Computed values

1. ZrMoP2 (space group Imm2): r2SCAN, for the best-conducting or the mean polarisation ħω_p of the lowest plasmon (most conductive polarisation or polarisation average) 20.50 eV